Calculated properties

4H-silicon carbide in P6₃mc, Cl–C defect pair (Cl_C–C_Si), 4H polytype, charge +2, spin 1/2, on the hexagonal site of Si and the quasi-cubic site of C, about Cs symmetry, nucleus: Si with 4 C at 1.88 to 1.94 Å, 3.06 Å from the atom with the most spin, mean of 2 alike / r2SCAN on HSE06 geometries / local spin population from Voronoi analysis: 0.019 electrons
rutile (titanium dioxide), Ir dopant on a Ti site, charge +3, spin 1, about D2h symmetry, nucleus: Ti with 6 O at 1.84 to 2.10 Å, 3.08 Å from the atom with the most spin, mean of 2 alike / PBEsol on HSE06 geometries (remark: the ground state is unsure) / local spin population from Voronoi analysis: 0.013 electrons
ordered Hf₀.₅Zr₀.₅O₂ in Pc, C–C defect pair (C_O–C_O), polar orthorhombic phase, Hf and Zr in alternate (001) planes, charge -1, spin 1/2, on the O site with 2 Hf and 2 Zr at a mean 2.19 Å and the O site with 2 Hf and 2 Zr at a mean 2.19 Å, about C1 symmetry, nucleus: Hf with 6 O at 2.05 to 2.26 Å and 1 C at 2.33 Å, 3.57 Å from the atom with the most spin / r2SCAN on HSE06 geometries (remark: this charge is never the stable one) / local spin population from Voronoi analysis: 0.052 electrons
monoclinic gallium oxide, Li–Fe defect pair (Li_Ga–Fe_Ga), charge +1, spin 3, on the Ga site with 4 O at a mean 1.84 Å and the Ga site with 6 O at a mean 2.00 Å, about C1 symmetry, nucleus: Fe with 6 O at 1.71 to 2.13 Å, part of the defect and with the most spin / DD-PBE0 on HSE06 geometries / local spin population from Voronoi analysis: 3.584 electrons
m-hafnium oxide, In–In defect pair (In_Hf–In_Hf), charge -1, spin 1/2, about C1 symmetry, nucleus: Hf with 7 O at 2.04 to 2.22 Å, 2.12 Å from the atom with the most spin / r2SCAN on HSE06 geometries (remark: this charge is never the stable one) / local spin population from Voronoi analysis: -0.014 electrons
diamond (carbon), vacancy–Si defect pair (v_C–Si_C), charge +1, spin 1/2, about C2h symmetry, nucleus: Si with 6 C at 1.98 to 2.00 Å, part of the defect, 1.98 Å from the atom with the most spin / DD-PBE0 on HSE06 geometries / local spin population from Voronoi analysis: 0.018 electrons
alpha-alumina in R3̄c, La–F defect pair (La_Al–F_O), charge 0, spin 1/2, about C1 symmetry, nucleus: La with 9 O at 2.15 to 3.05 Å and 1 F at 2.22 Å, part of the defect, 3.09 Å from the atom with the most spin / r2SCAN on HSE06 geometries (remark: this charge is never the stable one) / local spin population from Voronoi analysis: 0.208 electrons
silicon-I, Te–Te defect pair (Te_Si–Te_Si), charge +1, spin 1/2, about C3v symmetry, nucleus: Te with 3 Si at 2.57 Å, part of the defect, 4.18 Å from the atom with the most spin / PBEsol on HSE06 geometries (remark: probably depends on the cell's size) / local spin population from Voronoi analysis: 0.015 electrons